Calculated properties

tetragonal NiPdAu₂Sb₈ (I4/mmm) by DFT (LDA) -> computed band gap 0.00 eV
TiSi2C3 (P3m1), at 5 GPa by DFT-PBEsol -> lowest optical phonon at the zone centre (negative if imaginary) 42.06 cm⁻¹